Calculated properties

At the HISS level, H_i defect in amorphous In-Ga-Mg oxide, cation ratio In:Ga:Mg = 1:1:1 (mean over sites, E_F = E_c, versus ½H₂) (remark: a learned potential made the glass; not checked against measurements) shows a formation energy (charge +1) of 0.06 eV and a formation energy (charge -1, counting only the hydride at -1) of 0.45 eV.